DFT results

Formula; Space group; Method; Result
B12GeC2; Cm; DFT (PBEsol); "average distance from C to its 4 nearest neighbors 1.591 Å; average distance from Ge to its 4 nearest neighbors 2.050 Å"
ordered Ge0.5Si2.5C; Amm2; DFT (PBEsol); average distance from C to its 4 nearest neighbors 1.973 Å
Pb2Si2Ge3C; Fmm2; DFT (PBEsol); average distance from C to its 4 nearest neighbors 2.122 Å